Computed values

(111) surface of silicon with one H atop every top-layer Si atom, etch step (*Si)3SiH + HF(g) → (*Si)2SiHF + *SiH (HF breaking the Si-Si back bond), lateral cell area of 1.15 nm² by ωB97M-V//r2SCAN+rVV10 (remark: not checked against measurements) -> adsorption energy before reaction (negative if bound) -0.11 eV, reaction energy (from the separated reactants to the product) -0.33 eV
amorphous SiO$_{2}$ with a surface OH density of 4.1 nm⁻², etch step (*O)Si(OH)3 + H2O(g) → *OH + Si(OH)4(g) (H2O breaking the last Si-O back bond; once the site has reacted with 2 H2O), initial coordination shell of the reacting Si: 4 O at 1.61, 1.61, 1.63 and 1.65 Å, scissile bond 1.63 Å, supercell area 1.45 nm² by HSE06-D3(BJ)//r2SCAN+rVV10 with a ωB97M-V cluster correction (remark: not checked against measurements; one patch of a glass that a learned potential made; one site of one small amorphous model; the surface is metastable, as it has a lower form) -> adsorption energy before reaction (negative if bound) -0.66 eV, reaction energy (from the separated reactants to the separated products) 0.97 eV, reaction energy (from the separated reactants to the adsorbed products, before desorption) -0.44 eV
otherwise H-passivated Si(001)-2×1 surface, reaction SnH4(g) → SnH3* + H* (dissociative adsorption) at the two atoms of one dimer (bare Ge and bare Ge), 2.36 nm² slab cell by rev-vdW-DF2//r2SCAN+rVV10 (remark: not checked against measurements) -> adsorption energy before reaction (negative if bound) -0.43 eV, reaction energy (from the separated reactants to the product) -1.87 eV